Mo at the Σ5 (210)[001] symmetric tilt grain boundary in fcc Ir, substitutional at Ir site, 1.21 solute atoms/nm² by LAK + Landauer transport (remark: the same calculation in r2SCAN missed its lab check on pure metals' clean boundaries; may not be converged) → segregation-induced change in GB specific resistance 0.073 fΩ m², area-normalized resistance 0.558 fΩ m², average reflection probability R 53.0 %, Landauer–Büttiker conductance per unit area 0.9501 ×10¹⁵ S/m²
β-gallium oxide, substitutional N on the O site paired with substitutional Ti on the Ga site (N_O–Ti_Ga), lowest formation energy configuration for each q by DFT-HSE06 (remark: the pair may not be bound; the supercell may bias an open shell's anisotropy; not checked against measurements) → formation energy relative to the unstrained crystal at -1.5% hydrostatic volume strain, charge +1, Fermi energy at the valence band edge 58 meV, formation energy relative to the unstrained crystal at +1.5% hydrostatic volume strain, charge +1, Fermi energy at the valence band edge -57 meV, strain-induced shift in formation energy under -2% in-plane biaxial strain on (001), q = +1, E_F = E_VBM 164 meV, strain-induced shift in formation energy under +2% in-plane biaxial strain on (001), q = +1, E_F = E_VBM -69 meV, strain-induced shift in formation energy for charge state q = +1 with E_F at the valence band maximum, uniaxial stress along [100], ε = -1% 28 meV, strain-induced shift in formation energy for charge state q = +1 with E_F at the valence band maximum, uniaxial stress along [100], ε = +1% -25 meV
amorphous In-Ga-Zn oxide (In:Ga:Zn = 2:1:1), O atom (bonded to 1 In, 1 Ga and 1 Zn; 2.95 Å from the defect) at interstitial H (charge -1; as a hydroxyl; nearest metals Zn at 2.5 Å, Zn at 2.6 Å, Ga at 2.7 Å, In at 2.8 Å and Ga at 3.0 Å) by LAK on r2SCAN geometries (remark: such values missed their lab check; a learned potential made the glass; the structure isn't a minimum in HSE06; metals trap two of the electrons, and in HSE06 such forms are almost never as stable as charge +1; includes a lasting rearrangement of the glass) → ¹⁷O quadrupole coupling constant (C_Q) 3.68 MHz
the gas-phase ion-pair formation e⁻ + PCl2(NCO) → PCl(NCO)⁺ + Cl⁻ + e⁻ by CCSD(T)//ωB97X-D3(BJ) (remark: not checked against measurements) → thermodynamic threshold energy at 0 K 7.89 eV
F-43m SiGe containing 2.2×10²⁰ cm⁻³ of Al_Ge defects (0.926% of Ge sites), chemically ordered alloy, periodic neutral impurities, r2SCAN lattice of the undoped host, spin-orbit coupling neglected by LAK on r2SCAN geometries (remark: the same calculation in HSE06 missed its lab check) → calculated band gap change of the undoped host at the same hole concentration in a jellium background 0.004 eV, optical mass m_opt with the acceptors replaced by host atoms and jellium at the same hole count 0.305 m_e, unscreened plasma frequency ħω_p (undoped host, same hole density, compensating jellium) 0.991 eV
the gas-phase ion-pair formation e⁻ + SiF2Br2 → SiFBr2⁺ + F⁻ + e⁻ by ωB97M-V//ωB97X-D3(BJ) (remark: not checked against measurements) → thermodynamic threshold energy at 0 K 11.14 eV
low-density amorphous InGaZnO4 (5.53 g/cm³), In atom (bonded to 6 O at 2.10 to 2.26 Å), defect-free, melt-quenched sample 1 by LAK on r2SCAN geometries (remark: such values missed their lab check, which had only other elements; a learned potential made the glass) → ¹¹⁵In nuclear quadrupole coupling constant (C_Q) 185 MHz
B and Gd co-doped wurtzite AlN (12.5% and 12.5% of cation sites, respectively), zero stress, one Al36B6Gd6N48 special quasirandom structure (SQS) by DFT-PBEsol → basal-plane static dielectric constant at fixed strain 10.68, ε_∥(0) for E ∥ c at fixed strain 12.15
adsorbed HfBr4 on a bare monoclinic WO3 (001) surface, adsorbed without dissociation, 0.92/nm² by rev-vdW-DF2//r2SCAN+rVV10 (remark: not checked against measurements) → adsorption energy E_ads (negative = exothermic) -1.32 eV
GaN(0001), with three Cl for every four top Ga atoms, band of the Ga-Cl stretch of Cl bonded to Ga (mixed with the motion of the slab's own bonds; 3 modes per cell), A_cell = 1.0 nm² by DFT-PBEsol (remark: not checked against measurements; the slab has an unscreened polarization field; less sure, as it couples to atoms that were held; rough, from few k-points) → total in-plane IR intensity per cell (both components added) 16 km/mol
SiC* dissociation to C* and Si* on RuAl(100) terminated by Al by RPBE//rev-vdW-DF2 (remark: not checked against measurements) → ΔE_r (each adsorbed species calculated separately) -0.06 eV
Ru (0001), bare, reaction Ru(tmm)(CO)3 → C7H5O3Ru* + H* (by C-H scission; Ru(tmm)(CO)3 = tricarbonyl(trimethylenemethane)ruthenium) at a full inhibitor layer of ethanol (bound by EtOH → C2H5O* + ½ H2; 5.7 per nm²), less one molecule per cell,, in-plane cell area 1.57 nm², pressure of the gas 10 Pa by transition-state theory on r2SCAN+rVV10 (remark: not checked against measurements; the inhibitors move aside, over an unknown barrier; with estimated vibrations) → log10 of the attempt frequency for reaction from the adsorbed state in s⁻¹ at 250 °C 12.5, lg(k/s⁻¹) for the reaction starting from the adsorbed state, 250 °C 7.6
α-quartz silica, substitutional Ir on the Si site (Ir_Si), M_tot = 2 μ_B at q = -3, M_tot = 1 μ_B at q = -4 by DD-r2SCAN (remark: the spin is unsure; an unsure charge correction; such values missed their lab check) → lattice relaxation energy in charge state -3, starting from the relaxed structure of charge state -4 1.06 eV, S_HR in charge state -3, from the geometry of charge state -4 26, effective phonon energy ħΩ in charge state -3, along the -3/-4 configuration coordinate 31 meV, lattice relaxation energy in charge state -4, starting from the relaxed structure of charge state -3 1.09 eV, S_HR in charge state -4, from the geometry of charge state -3 28, effective phonon energy ħΩ in charge state -4, along the -3/-4 configuration coordinate 30 meV
CoSi2 (Fm-3m), Co vacancy by PBEsol + defect scattering theory (remark: not checked against measurements) → residual resistivity per atomic percent in the dilute limit 10.8 μΩ cm per at.%
zircon-type hafnium silicate, Si monovacancy (V_Si), charge -2, spin 1, about C2 symmetry, nucleus: O with 1 Si at 1.62 Å and 2 Hf at 2.25 to 2.27 Å, 2.22 Å from the atom with the most spin, mean of 2 alike by PBEsol on HSE06 geometries (remark: this charge is never the stable one) → isotropic hyperfine parameter a for ¹⁷O -34.7 MHz, anisotropic ¹⁷O hyperfine coupling constant b (A∥ = a + 2b) -8.19 MHz, eQV_zz/h at the ¹⁷O nucleus -3.97 MHz, site spin magnetisation (Voronoi-cell integration) 0.104 electrons
aqueous cleavage of the Si-O bond of Si(OH)3-OH by OH⁻, 3 additional explicit H₂O, etchant at 1 mol L⁻¹, associative reaction path by r2SCAN-D4/SMD//B3LYP-D4 (remark: this method missed its lab check) → G(reactant complex) − G(separated reactants) at 25 °C -13.6 kJ mol⁻¹, Gibbs free energy of the first transition state (Si-O bond formation) relative to the separated reactants at 25 °C 37.7 kJ mol⁻¹, ΔG(separated reactants → intermediate adduct) at 25 °C 13.5 kJ mol⁻¹, free energy of the second transition state (Si–O bond breaking) relative to the isolated reactants at 25 °C 32.9 kJ mol⁻¹, product-complex free energy at 25 °C, referenced to the free reactants -16.3 kJ mol⁻¹
gaseous GaMe3(SMe2), name: (dimethyl sulfide)trimethylgallium by ωB97M-V//ωB97X-D3(BJ) (remark: not checked against measurements; spin-contaminated; not a one-electron transition, so may not be a spectrum's first strong band) → VDE of the anion (dissociated into weakly bound fragments) 3.40 eV
amorphous In-Ga-Zn oxide (In:Ga:Zn = 1:3:2), O atom (bonded to 1 In, 2 Ga and 1 Zn; 2.45 Å from the defect) at interstitial H (charge +1; as a hydroxyl; nearest metals Zn at 2.4 Å, Zn at 2.5 Å, In at 2.6 Å, Ga at 2.6 Å and In at 2.7 Å) by HSE06 on r2SCAN geometries (remark: such values missed their lab check; a learned potential made the glass) → ¹⁷O quadrupole coupling constant (C_Q) -1.29 MHz
pseudomorphic Zr on bare MgO(100), 2 monolayers by r2SCAN+rVV10 → workfunction 4.13 eV, d_min(first layer–O_sub) 2.46 Å, size of the outermost atomic layer's Hirshfeld spin moment, per atom 0.45 Bohr magnetons, d-band center of the topmost atomic layer (E_F = 0) 1.58 eV
clean anatase TiO2 (101) slab, etch step Cl2(g) → Cl (on 1 O) + Cl (on 1 Ti) (Cl2 breaking its Cl-Cl bond), A = 1.16 nm² per surface cell by r2SCAN+rVV10 → zero-point vibrational energy correction to the barrier from the adsorbed state -0.02 eV, zero-point energy correction to the transition-state energy, relative to the separated reactants -0.01 eV, zero-point vibrational energy correction to the adsorption energy before reaction 0.02 eV, ZPE correction to the reaction energy (separated reactants → product) 0.01 eV
Σ5 (110)/(7-10)[001] asymmetric tilt grain boundary in fcc Al by r2SCAN + Landauer transport (remark: this method missed its lab check) → area-normalized resistance 0.446 fΩ m², average electron reflection coefficient, incident from the (110) grain 36.6 %, average electron reflection coefficient, incident from the (7-10) grain 40.7 %, Landauer–Büttiker conductance per unit area 0.8667 ×10¹⁵ S/m²
CHCHCC adsorbate on Cu(111) by optB88-vdW//rev-vdW-DF2 (remark: the same calculation in rev-vdW-DF2 missed its lab check) → formation energy ΔE_f with respect to gaseous CH4 and H2 6.82 eV
gas-phase reaction SiH3(OtBu) → SiH2(OtBu) + H by r2SCAN-D4//PBE0-D3(BJ) → bond dissociation energy at 298 K (as an enthalpy) 366.0 kJ mol⁻¹
wurtzite zinc oxide (P63mc, #186), substitutional Sn on the Zn site paired with a Zn monovacancy (Sn_Zn–V_Zn), charge +2, spin 1, about Cs symmetry, nucleus: Zn with 4 O at 1.94 to 2.02 Å, 2.02 Å from the atom with the most spin, mean of 2 alike by r2SCAN on HSE06 geometries (remark: the isotropic part lacks core polarization) → isotropic hyperfine coupling constant of ⁶⁷Zn -9.74 MHz, b(⁶⁷Zn) (hyperfine convention A∥ = a + 2b) 1.25 MHz